cubic W [Pm$\bar{3}$n, #223], osmium diffusion by exchange with a vacancy, replacing tungsten, with a tungsten-site vacancy as its partner; r2SCAN (remark: this method missed its lab check on differences between solutes); activation energy for diffusion including vacancy formation, thermal equilibrium vacancies: 7.19 eV; activation energy of diffusion at a fixed vacancy concentration: 3.42 eV
hexagonal AlTa$_{2}$C [P6$_{3}$/mmc, #194], platinum diffusion by exchange with a vacancy, replacing aluminum, with an aluminum-site vacancy as its partner; PBEsol on r²SCAN geometries (remark: the same calculation in r2SCAN missed its lab check; diffusion in real samples may be far faster); E$_{a}$ for diffusion, equilibrium c$_{v}$, vs. bulk Al: 3.77 eV
Ni3Si [Pm-3m], Ti migration by the vacancy mechanism, on Ni's site, paired with a vacancy of Ni, rich limits set by the pure elements or spontaneous vacancies, ignoring other compounds; optB86b-vdW on r²SCAN geometries (remark: the same calculation in r2SCAN missed its lab check; an upper bound; diffusion in real samples may be far faster); Ni-rich activation energy for diffusion via equilibrium vacancies: 2.41 eV; Si-rich activation energy for diffusion via equilibrium vacancies: 1.81 eV
orthorhombic RhSi [Pnma, #62], magnesium diffusion by exchange with a vacancy, substitutional on the Si site, paired with a Si vacancy, b < a < c setting, chemical potentials limited by the elemental phases or spontaneous vacancy formation, competing compounds neglected; PBEsol on r²SCAN geometries (remark: the same calculation in r2SCAN missed its lab check; diffusion in real samples may be far faster); Rh-rich activation energy for diffusion via equilibrium vacancies: 2.32 eV; Si-rich activation energy for diffusion via equilibrium vacancies: 4.09 eV